Simulation summary

optB88-vdW//rev-vdW-DF2 gives OC(O)CC(O)O* dissociation into CC(O)O* and CO2* on Ir(100) (remark: not checked against measurements) a reaction energy (each species adsorbed separately) of 0.40 eV.
rev-vdW-DF2 gives *CNH → *CN + *H on Ni2Al3(10-11) (Al-terminated) (remark: not checked against measurements) a reaction energy (each species adsorbed separately) of -0.18 eV.
rev-vdW-DF2 predicts that the loss of one H atom from adsorbed Ti(CH3)Cl3 to the Si/Ti-terminated Ti5Si3(0001) surface, leaving Ti(CH2)Cl3* and H* (remark: this method puts whole depositions too far uphill; the program warned about an electronic state) has a reaction energy (each species adsorbed separately) of -1.27 eV.
optB88-vdW//rev-vdW-DF2 gives the reaction HI* → H* + I* on Ru(0001) precovered with 1.9 (Cp) per nm² (lateral cell area: 1.59 nm²) (remark: not checked against measurements) a reaction energy (each species adsorbed separately) of -2.25 eV.
RPBE//rev-vdW-DF2 predicts that *CH3O → *HCHO + *H on NiAl(100) (Al-terminated) (remark: not checked against measurements) has a reaction energy (each species adsorbed separately) of 0.07 eV.
HSE06-D3(BJ)//r2SCAN+rVV10 gives the reaction SiH2Cl2(g) → SiH2Cl* + Cl* (dissociative adsorption; SiH2Cl goes to the Ge atom and Cl to the B atom) at the two atoms of one dimer (bare Ge and bare B) on otherwise hydrogen-terminated Ge(001) 2x1 surface (lateral cell area of 2.56 nm²) (remark: not checked against measurements; its electronic state is in doubt) a reaction energy (from the separated reactants to the product) of -1.29 eV.
RPBE//rev-vdW-DF2 gives the loss of one H atom from adsorbed Hf(NH3)F4 to the Hf/N-terminated HfN(100) surface, leaving Hf(NH2)F4* and H* (remark: this method puts whole depositions too far uphill) a reaction energy (each species adsorbed separately) of -1.42 eV.
rev-vdW-DF2 gives dissociation of adsorbed SiH3Cl into SiH2Cl* and H* on Si-terminated CoSi2(111) bearing 1.8 PF3 per nm² (lateral cell area: 1.12 nm²) (remark: not checked against measurements) a reaction energy (each species adsorbed separately) of -0.86 eV.
r2SCAN+rVV10//rev-vdW-DF2 predicts that the reaction Si3H8* + Br* → SiH3SiH2SiH2* + HBr* on Si-terminated TaSi2(10-12) precovered with 7.9 Br per nm² (lateral cell area: 1.53 nm²) (remark: not checked against measurements; the surface itself rearranges; an adsorbed state may be short-lived; it may split as it lands; the layer rearranges into a higher form than its reference, and a lower one may exist; the layer has a lower arrangement that the search missed; may include a further rebuilding of the surface) has a reaction energy (each species adsorbed separately) of 0.00 eV.
r2SCAN on r2SCAN+rVV10 geometries predicts that the reaction Hf-N + HCl → Hf-Cl + H-N of one molecule with one Hf-N bond in a-Hf2Si2O5N2 (at one 2.55 Å bond picked as typical, with the attacked Hf bonded to 3 N and 3 O, and the leaving N to 2 Si and 2 Hf at angles of 94°, 97° and 132° to the bond) (remark: the same calculation in r2SCAN+rVV10 missed its lab check on reaction energies; a learned potential made the glass; other bonds change too; the search is unsure in glasses with a metal; the molecule falls apart with no barrier; the attacked bond doesn't fully break; includes a lasting rearrangement of the glass) has a reaction energy (from the free gas and the empty glass, negative if favourable) of 0.28 eV.
rev-vdW-DF2//r2SCAN+rVV10 gives the reaction In(CH3)2* → InCH3* + CH3* (decomposition of an adsorbed fragment; the group's CH3 moves to a surface Si atom that is three or more bonds from its site, and its In atom bonds to a surface Si atom that is two bonds from its site) at the two atoms of one dimer (Si-In(CH3)2 and Si-CH3) on otherwise clean 2×1 surface of fully strained Si0.5Ge0.5(001) on Si, in-plane strain −2.0% (lateral cell area of 2.36 nm²) (remark: not checked against measurements; a state with two lone dangling bonds may have a lower, spin-polarized form; one random arrangement of the alloy; the initial surface has a lower form) a reaction energy of -1.25 eV.
r2SCAN+rVV10 gives the reaction C(CH3)3* → H* + CH2C(CH3)2(g) (β-hydride elimination; the group's β H atom goes to the Al atom that bore the alkyl) at two bonded surface atoms (Al-C(CH3)3 and bare As) on otherwise bare AlAs(110) (lateral cell area of 1.36 nm²) (remark: not checked against measurements) a reaction energy (to the separated products) of 1.15 eV, a reaction energy (to the adsorbed products, before desorption) of 0.82 eV and a desorption energy of the gaseous product of 0.32 eV.
optB88-vdW//rev-vdW-DF2 predicts that the loss of one H atom from adsorbed HCOOH to the Rh(111) surface, leaving COOH* and H*, at a PF3 precoverage of 3.0 per nm² (lateral cell area: 1.01 nm²) (remark: not checked against measurements) has a reaction energy (each species adsorbed separately) of -0.48 eV.
optB88-vdW//rev-vdW-DF2 predicts that the reaction AlH2(dmap)* → AlH(dmap)* + H* on Al/Cu-terminated η2-CuAl(001) (axes b < c < a) (dmap: 1-dimethylamino-2-propoxide) (remark: this method puts whole depositions too far uphill) has a reaction energy (each species adsorbed separately) of 0.19 eV.
rev-vdW-DF2//r2SCAN+rVV10 gives the etch step ClF3(g) → ClF2 (on 1 O) + F (on 1 Zr) (ClF3 breaking its Cl-F bond) on bare m-ZrO2(-111) (1.33 nm² slab model) (remark: not checked against measurements) a reaction energy (from the separated reactants to the product) of -1.53 eV and an energy of the same dissociation (from the separated reactants to its lowest product found, which may be bonded otherwise than in the equation) of -3.01 eV.
r2SCAN on r2SCAN+rVV10 geometries predicts that the reaction S-S + HCl → S-Cl + H-S of one molecule with one S-S bond in a-GeS2 (typical single bond, r = 2.06 Å, attacked S (1 S, 1 Ge), leaving S (1 S, 1 Ge, 94° to the bond)) (remark: the same calculation in r2SCAN+rVV10 missed its lab check on reaction energies; a learned potential made the glass) has a reaction energy (from the free gas and the empty glass, negative if favourable) of 0.55 eV.
rev-vdW-DF2 gives the reaction SiCH3* + H* → CH4* + Si* on Si/Ti-terminated C54-TiSi2(131) (axes a < b < c) (remark: not checked against measurements) a reaction energy (each species adsorbed separately) of -0.25 eV.
ωB97M-V//r2SCAN+rVV10 gives the reaction BH2* + H* → BH* + H2(g) (elimination from an adsorbed fragment; the group's H leaves with the other site's H) at neighbouring atoms of two dimers in one row (Si-BH2 and Si-H) on otherwise hydrogen-terminated Si(001) 2x1 surface (lateral cell area of 2.36 nm²) (remark: not checked against measurements) a reaction energy (to the separated products) of 1.32 eV.
r2SCAN+rVV10//rev-vdW-DF2 gives dissociation of adsorbed AlH3Br into AlH3* and Br* on Al-terminated ZrAl3(110) (D0₂₃ structure) (remark: this method puts whole depositions too far uphill) a reaction energy (each species adsorbed separately) of -0.36 eV.
HSE06-D3(BJ)//r2SCAN+rVV10 gives the ligand transfer F* + CH3COOH → CH3COO* + HF, which hands CH3COO to a top Hf atom (originally bonded to 5 F and 3 O) on fluorinated (-111) surface of monoclinic HfO2 with 18.3 F atoms per nm² (A = 1.31 nm² per surface cell) (remark: not checked against measurements; other bonds change too; the ligand ends on another atom; the starting site has a lower form; the surface is metastable, as it has a lower form) a reaction energy (from the separated reactants to the separated products) of -0.75 eV.
optB88-vdW//rev-vdW-DF2 gives CHCHCHCCH* + O* -> CHCCHCHC* + OH* on Cu (111) (remark: not checked against measurements) a reaction energy (each species adsorbed separately) of -0.07 eV.
RPBE//rev-vdW-DF2 predicts that Al(CH3)F* → Al(CH3)* + F* on Pt(111) (remark: this method puts whole depositions too far uphill; a bond is so stretched that an adsorbate may be little more than its pieces) has a reaction energy (each species adsorbed separately) of 1.71 eV.
rev-vdW-DF2 predicts that the elementary step Al(CH3)2Cl(ads) + CuCl(ads) → Al(CH3)2Cl2(ads) + Cu(ads) on θ-CuAl2(101) (Al/Cu termination) (remark: this method puts whole depositions too far uphill) has a reaction energy (each species adsorbed separately) of 0.20 eV.
r2SCAN+rVV10//rev-vdW-DF2 gives the reaction SiI2OCH3* → SiIOCH3* + I* on Si-terminated ZrSi2(021) (axes c < a < b) (remark: not checked against measurements) a reaction energy (each species adsorbed separately) of -0.73 eV.